DFT results

tetragonal Ag₂S₄SiZn in I4̄2m, No. 121, temperature: 300 by Boltzmann equation in PET-MAD, on a structure that the potential relaxed and DFT didn't → orientationally averaged κph at T = 300 K from the BTE with MLIP force constants 0.981 W/(m K), κL along the highest-κL direction (BTE, MLIP, 300 K) 1.09 W/(m K), Boltzmann-transport lattice thermal conductivity κl along the poorest-conducting direction at 300 K from a machine-learned force field 0.77 W/(m K), MLIP-based Boltzmann-transport lattice thermal conductivity anisotropy (highest/lowest direction) at 300 K 1.42, mean lattice contribution to the thermal conductivity at 300 K with all elements monoisotopic (Boltzmann equation, machine-learnt potential) 0.99 W/(m K), average phonon linewidth as a percentage of frequency at 300 K from a BTE calculation with a machine learning potential (MLP) 5.38 %
tetragonal Ba₅I₄In in I4/m, No. 87 by r2SCAN → compression modulus 19 GPa
orthorhombic B₆NbTa₄ in Cmmm, No. 65 by r2SCAN → spectral width of the hyperbolic region 0.00 eV, CIELAB chroma C*ab 5, lightness in CIE L*a*b* colour space 78, a* 0.00, CIELAB yellow-blue coordinate b* 5, minimum principal-axis plasma energy ħω_p,min 4.91 eV
hexagonal NScZr in P6̄m2, No. 187 by linear response in r²SCAN → electron-phonon coupling constant λ 0.32